Simulation summary

Calculations on Bi replacing Pd in GeNiPd in P4/nmm (on 1 of 8 sublattice sites) with HSE06 yield a density of states within about 0.4 eV of the Fermi level of 0.302 states/eV per atom.

With PBEsol, we obtain for La substituting for Sc (site 1 of 2) in Lu3ScO6 in R-3 (1 in 4) (remark: doubtful: two programs disagree under PBEsol) a substitution energy of 2.3 eV.

Calculations on CuNi3O4 in Fmmm with HSE06 yield a theoretical band gap of 0.0 eV.

Calculations on K2O7W2(010) surface in P2_1/c (t_film = 6.9 Å) with r2SCAN yield a surface energy of 0.2 J/m2.

With PBEsol+DMFT, we obtain for Pd2NiSi4 in C2/m a largest lasting moment of a d shell in the paramagnet of 0.024 μB, a largest instantaneous moment of a d shell of 0.971 μB and a mass enhancement of the quasiparticles of 1.039.

With optB88-vdW, we obtain for PtSe4Sn in P-3m1 a density of states within about 0.4 eV of the Fermi level of 0.194 states/eV per atom.

Calculations on the (010) surface of BeHg5Te6 in Cm (20.2 Å film) with SCAN yield an electron affinity of 4.7 eV.

With HSE06, we obtain for Pd4Se in Fdd2 (remark: doubtful: it includes the strain energy of another functional's geometry) a formation energy of -0.2 eV/atom.

Calculations on Ni2PtSi3(11-20) surface in R3m (t_film = 7.4 Å) with PBEsol (remark: doubtful: the cells may differ in a second way, such as a distortion that only some of them made, so their differences needn't come from the stated change) yield a work function of 4.9 eV.

Calculations on a (100) thin film of Fe3Ir8 (~8 Å thick ({510} of the parent cubic lattice), outermost Ir replaced by Pt) with HSEsol yield a density of states within about 0.2 eV of the Fermi level of 0.552 states/eV per atom, a spin polarisation near the Fermi level of -4.48 % and a largest spin moment on one atom of 3.634 μB.

With PBEsol, we obtain for BGa2Ru2Y in P4/mmm a density of states within about 0.4 eV of the Fermi level of 0.373 states/eV per atom.

With PBEsol, we obtain for the (110) surface of Na2HgSe2 in I4/mmm (9.0 Å film) a theoretical smallest direct gap of 1.577 eV.